NF3/monolayer WSe2, freestanding, coverage 0.66 per nm², intact by r²SCAN+rVV10 -> adsorption-induced deformation energy of the surface 0.00 eV, adsorbate preparation energy 0.00 eV, adsorbate-slab interaction energy, excluding deformation energies -0.18 eV, E_ads,nl (nonlocal dispersion part of the adsorption energy) -0.14 eV, change in zero-point vibrational energy on adsorption 0.01 eV, maximum adsorbate vibrational wavenumber (harmonic approximation) 1034 1/cm
GaAl3P4 [P-43m], Bi on Ga's site, an ordered alloy, with the pure elements as reservoirs by hybrid DFT (HSE06) (remark: not checked against measurements) -> E_form (EF at midgap) 2.86 eV, defect charge state q (EF at midgap) 1 e, formation energy at the VBM for charge state +2 1.06 eV, formation energy at the VBM for charge state +1 1.71 eV, formation energy at the VBM for charge state 0 2.90 eV
bare rutile GeO2(110), ordered monolayer of the phosphonic acid C4H11O3P (R-PO(OH)2 → RPO3H* + H*, R = butyl, H* on a surface anion), 3.74 molecules per nm², 2 per cell by r²SCAN+rVV10 on rev-vdW-DF2 geometries (remark: this kind of calculation missed its lab check; sensitive to the slab's thickness; such changes were mostly too negative; a proton has passed between the heads, so the equation gives their average form) -> coating-induced vacuum level shift without band bending -2.27 eV
Al2SbAs [P-4m2], interstitial Ta, an ordered alloy, with the pure elements as reservoirs by rev-vdW-DF2 with HSE06 band edges (remark: a lower state may be missing; not checked against measurements) -> E_form (EF at midgap) 3.06 eV, defect charge state q (EF at midgap) 1 e